First-principles data

At the r²SCAN level, Nb₂WO₈ (space group Cm) shows a mean electron effective mass of 0.89 m_e.
According to MACE-MPA-0 (machine-learned potential), ordered TiSnTe₁.₅S₀.₅Se₂ (space group P1) has a shear modulus (Hill average) of 6.45 GPa, a Young's modulus (Hill average) of 15.31 GPa, a highest zone-centre vibration of the computed cell of 337.5 cm⁻¹, an energy of mixing from TiSnS2Se2 and TiSnTe2Se2 in the C2 structure of -0.636 meV/atom, a Poisson's ratio (Hill average) of 0.186 and a longitudinal speed of sound in a polycrystal of 1.966 km/s.